Simulation summary

Ir3RuSc4 (I4/mmm), neutral Sc-site vacancy, 32-atom simulation cell by r²SCAN => average outward displacement of the defect's nearest neighbors -0.032 Å, maximum atomic displacement in the host lattice 0.121 Å
Zr3TiTe8 (C2/m), neutral Te vacancy (site 1 of 4), 24-atom cell by r2SCAN+D3(BJ) => average outward displacement of the defect's nearest neighbors 0.345 Å, maximum atomic displacement in the host lattice 0.412 Å